Computed values

r2SCAN+rVV10 gives the reaction Hf(OtBu)4 → Hf(OtBu)3* + OtBu* (Hf(OtBu)4 = tetrakis(tert-butoxo)hafnium) on a-MoO₃ surface (4.1 OH nm⁻²) representing the native oxide of molybdenum (1.46 nm² cell) (remark: this method missed its lab check on barriers; from a constrained structure, not a true saddle; one patch of a glass that a learned potential made) an activation barrier (from the adsorbed state) of 0.26 eV and a transition-state energy (relative to the separated reactants) of -1.15 eV.
scalar-relativistic CCSD(T) predicts that the titanium–iron neutral-atom pair in isolation (lowest electronic state found, relative to the separate atoms) (remark: not checked against measurements) has an interaction energy (0.6 Å apart) of 530.5 eV, an interaction energy (0.7 Å apart) of 278.3 eV, an interaction energy (0.8 Å apart) of 153.0 eV, an interaction energy (0.9 Å apart) of 86.87 eV, an interaction energy (1 Å apart) of 49.06 eV and an interaction energy (1.1 Å apart) of 26.27 eV.
r2SCAN meta-GGA gives vacant O site in amorphous In–Zn oxide (In:Zn = 1:1) (162-atom sample no. 2) (remark: a learned potential made the glass; not checked against measurements) a long-range migration barrier from the deepest site (charge +2) of 1.29 eV.
r2SCAN on r2SCAN+rVV10 geometries predicts that a freestanding (101)-oriented rutile GeO₂ (P42/mnm) film 6 cation layers thick (at -2% biaxial strain, bare) (remark: not checked against measurements) has a surface energy (mean of both faces, relative to the equally strained crystal) of 1.7 J/m2, an energy relative to the bulk rutile (P42/mnm) phase without strain of 440.3 meV per cation, an energy of the equally strained crystal that it was cut from relative to the bulk rutile (P42/mnm) phase without strain of 42.4 meV per cation and a magnitude of the difference between its faces' vacuum levels of 0.00 eV.
r2SCAN meta-GGA gives Al-doped 4H-SiC (P6₃mc, 3.0×10²¹ cm⁻³, 6.25% of Si sites substituted) (periodic array of neutral dopants, site beside 4 C (hexagonal), at the undoped r2SCAN lattice, site symmetry 3m, no spin-orbit coupling) (remark: the same calculation in HSE06 missed its lab check; another form is close in energy, and other methods may prefer it) an optical effective mass (undoped host with as many holes in rigid bands) of 1.13 m_e and a unscreened plasma energy (undoped host with as many holes in rigid bands) of 1.92 eV.
CCSD(T)//ωB97X-D3(BJ) gives the gas-phase dissociative electron attachment e⁻ + AlMe2(CF3) → AlMe2 + CF3⁻ (remark: not checked against measurements) a thermochemical threshold energy at 0 K of 1.83 eV.
HSE06 on r2SCAN+rVV10 geometries gives a 5-layer stack of BN in Ab Ba Cb Ba Ab stacking (sites lettered from the bottom, anions in capitals) (remark: not checked against measurements) a theoretical band gap of 5.5 eV.
rev-vdW-DF2 gives an ordered monolayer of the thiol C10H5F17S (R-SH → RS* + H*, R = 1H,1H,2H,2H-perfluorodecyl, H* on a surface anion) on bare (1̄11) surface of the monoclinic polymorph of HfO₂ (3.44 molecules per nm², 3 per cell) (remark: not checked against measurements; protons moved, so the layer isn't quite the equation's product) a reaction energy per molecule (from the uncoated surface and the gas, negative if favourable) of -1.92 eV and a reaction energy per area (from the uncoated surface and the gas, negative if favourable) of -6.6 eV/nm².
r2SCAN meta-GGA predicts that missing O atom with F added, near the boundary of amorphous Al₂O₃ on amorphous InGaZnO₄ (5.1 Å into the amorphous Al2O3 from interface 1) (remark: one site in one model; a nearby site is lower; a lower state of another sort isn't counted; a lower structure may be missing; not checked against measurements) has a passivation reaction energy (negative if exothermic) exchanging atoms with F2 molecules (Fermi level at mid-gap of amorphous InGaZnO4) of -4.63 eV and a passivation reaction energy (negative if exothermic) from HF, releasing 1/2 H2 (Fermi level at mid-gap of amorphous InGaZnO4) of -1.81 eV.
r2SCAN + Boltzmann transport with a constant mean free path gives BaRh₂B₂ (space group I4/mmm) (r2SCAN structure) (remark: this method missed its lab check; the mean Hall coefficient's sign depends on the scattering that is assumed; the bands' parts of the mean Hall coefficient nearly cancel, so unequal scattering could change even its sign) an ordinary weak-field Hall coefficient at 295 K (negative if electron-like) (field along a) of -6.40 ×10⁻¹⁰ m³/C, an ordinary weak-field Hall coefficient at 295 K (negative if electron-like) (field along c) of 18.7 ×10⁻¹⁰ m³/C and an ordinary weak-field Hall coefficient at 295 K (negative if electron-like) (averaged over directions) of 1.96 ×10⁻¹⁰ m³/C.
PBE0-D3(BJ)/SMD//B3LYP-D4 predicts that the aqueous cleavage of the Si-N bond of Si(NH2)F2-NHSiH3 (a cluster model of silicon nitride) by HF (3 further explicit waters, etchant at 1 mol/L, an alternative to the lowest path found, associative path) (remark: this method missed its lab check; ωB97M-V's Si-N barriers are far below those from measured etch rates) has a Gibbs energy barrier at 25 °C (largest rise from the reactants or any minimum reached first) of 40.8 kJ/mol.
DD-RSH-CAM predicts that Zr-site C in HfZrO₄ (space group P2₁) (an ordered alloy) has a distance from the C atom to its nearest neighbour, O (charge -3) of 1.37 Å, a displacement of the C atom from the lattice site (charge -3) of 1.58 Å, a distance from the C atom to its nearest neighbour, O (charge -4) of 1.35 Å and a displacement of the C atom from the lattice site (charge -4) of 1.63 Å.
harmonic transition-state theory on rev-vdW-DF2 gives the reaction BN(C(CH3)(NCH(CH3)2))(CH(CH3)2)* → iPr-amd* + B* on Co(0001) (iPr-amd: N,N'-diisopropylacetamidinate) (remark: this method missed its lab check on barriers) a log10 of the forward rate constant in s⁻¹ (200 °C) of -4.6, a log10 of the forward rate constant in s⁻¹ (300 °C) of -1.6, a log10 of the forward rate constant in s⁻¹ (400 °C) of 0.6 and a log10 of the backward rate constant in s⁻¹ (300 °C, per site at unit coverages) of 9.1.
ωB97X-D3(BJ) predicts that gaseous InH(NMe2)2⁺ (doublet, cation of: bis(dimethylamido)hydridoindium) has a zero-point energy of 4.610 eV.
r2SCAN-D4//rev-vdW-DF2 predicts that gaseous Mo2Cl10 in the saturated vapor over solid Mo2Cl10 (molecular crystal, space group P-1, 1 formula unit per primitive cell) (remark: the same calculation in rev-vdW-DF2 missed its lab check on differences between like compounds; melting and decomposition are ignored; the crystal has an imaginary mode; the crystal's vibrations may need more k-points; the crystal's electronic state is unsure) has a mole fraction (at the temperature where the vapor pressure is 1 Torr) of 8.8e-05.
ωB97M-V/SMD//B3LYP-D4 with 12 explicit outer waters predicts that the formation of [Zr(C₅H₇O₂)(OH)(H₂O)₄]²⁺ from [Zr(OH)₂(H₂O)₆]²⁺ and C₅H₈O₂ with release of 3 H₂O in aqueous solution (ligand, in any protonation state: acetylacetonate) (remark: not checked against measurements, and ωB97M-V/SMD's mean absolute error on binding constants is 1.8 log units) has a log10 of the equilibrium constant at 25 °C of 5.0 and a standard Gibbs energy of reaction at 25 °C of -28.8 kJ/mol.
ωB97M-V//ωB97X-D3(BJ) predicts that the gas-phase dissociation Ir(MeCp)(CO)⁺ → Ir(CO) + MeCp⁺ (remark: not checked against measurements; a ground state's spin is unsure) has a dissociation energy at 0 K of 4.47 eV.
HISS gives a substitutional C dopant adjacent to a substitutional As dopant in Si (net spin 1 μB at charge 0 and 0 μB at charge -1) (remark: the pair isn't bound at some charges; this method missed its lab check) a transition level above valence band (0/-1) of 1.19 eV and a transition level below conduction band (0/-1) of 0.23 eV.
r2SCAN+rVV10 predicts that an inhibitor layer of butanethiol (bound by BuSH + OH* → C4H9S* + H2O) on amorphous Ta2O5 with 4.7 OH per nm² (1.27 nm² cell, 0.8 molecules per nm²) (remark: one patch of a glass that a learned potential made; the slab has a lower form) has a mean length of the S-Ta bonds to the surface of 2.49 Å, a mean Bader charge of a molecule's largest adsorbed fragment of -0.51 e and a change in the cell's dipole moment from the uninhibited surface (positive if its positive end points outward) of -0.09 e Å.
r2SCAN meta-GGA predicts that In₂O₃ in the Ia-3 structure with 3.12% substitution of In by Hf (9.5×10²⁰ cm⁻³) (periodic array of neutral dopants, site beside 6 O, at the undoped r2SCAN lattice, site symmetry 2, no spin-orbit coupling) (remark: not checked against measurements; another form is close in energy, and other methods may prefer it) has a band velocity relative to the undoped band's (corrected for the array's band folding, at the Fermi surface) of 0.98, a spectral weight kept by the unfolded band (at the Fermi surface) of 98 %, a share of the band on Hf (at the Fermi surface) of 0.5 % and a share of the band on the replaced atom before doping (at the Fermi surface) of 1.7 %.
LAK + Landauer transport gives the hcp Ru(0001) / L12 Ni3Si(111) junction (listed from the bottom up, matched at 13:4 surface cells, strained by up to 0.2%, each crystal's close-packed rows turned from the last one's by 14°) (remark: the same calculation in r2SCAN missed its lab check on sharp joins of pure metals; an idealized interface) a specific resistance of 3.02 fΩ m², a mean electron reflection probability (incident from the lower Ru) of 87.4 %, a mean electron reflection probability (incident from the upper Ni3Si) of 40.3 % and a Landauer conductance per area of 0.2114 ×10¹⁵ S/m².
harmonic transition-state theory on rev-vdW-DF2 predicts that the reaction HBr* → Br* + H* on Mo/N-terminated β-Mo2N(001) (remark: this method missed its lab check on barriers; the saddle is mainly another motion than the bond's breaking) has a log10 of the forward rate constant in s⁻¹ (200 °C) of 12.5, a log10 of the forward rate constant in s⁻¹ (300 °C) of 12.6, a log10 of the forward rate constant in s⁻¹ (400 °C) of 12.6, a log10 of the backward rate constant in s⁻¹ (300 °C, per site at unit coverages) of -6.9 and a log10 of the reaction probability per collision from the gas (300 °C) of 0.0.
r2SCAN meta-GGA gives an O atom (bonded to 2 In and 1 Ga; 3.75 Å from the defect) at interstitial H (charge -1; as a hydroxyl; nearest metals Ga at 2.5 Å, In at 2.8 Å, Zn at 3.1 Å, Ga at 3.2 Å and Zn at 5.4 Å) in low-density non-crystalline InGaZnO₄ (mass density 5.24 g/cm³) (remark: not checked against measurements; a learned potential made the glass; it may ionize in a larger cell; metals trap two of the electrons, and in HSE06 such forms are almost never as stable as charge +1; includes a lasting rearrangement of the glass; without the cell's charged background, about 0.2 eV higher per unit of positive charge; with the core hole its sign may differ) an initial-state O 1s binding-energy shift (relative to its element's mean in the defect-free film) of 0.28 eV and an initial-state O 1s binding-energy shift (relative to the same atom without the defect) of 0.16 eV.
r2SCAN meta-GGA predicts that a Ga atom (bonded to 4 O; 3.57 Å from the defect) at an O vacancy holding one H (charge -1; as H on metal; the missing O was bonded to 2 Ga and 1 Zn; nearest metals Ga at 1.8 Å, Zn at 2.0 Å, Ga at 2.4 Å, Zn at 2.5 Å and Zn at 3.1 Å) in amorphous InGaZnO_x (In/Ga/Zn molar ratio 1/3/6) (remark: such values missed their lab check; a learned potential made the glass; it may ionize in a larger cell; metals trap two of the electrons, and in HSE06 such forms are almost never as stable as charge +1) has a quadrupole coupling C_Q of ⁷¹Ga of 10.5 MHz and a field-gradient asymmetry η of 0.32.